Simulation summary

compound	space group	system	theory	calculated lowest direct band-gap energy E_dir [eV]
Pt4S3Se5	P3m1	P3m1 chemical order, 12% hetero-pairs	SCAN	0.795
AuSbBr4	P2/m	at 1 GPa	HSE06	1.550